Simulation summary

According to DFT (PBEsol), the (11-20) surface plane of tungsten titanium carbide WTi3C4 (space group R-3m) (6.1 Å thick film) has an average DOS within approximately ±0.2 eV of the Fermi level of 0.407 states/eV per atom.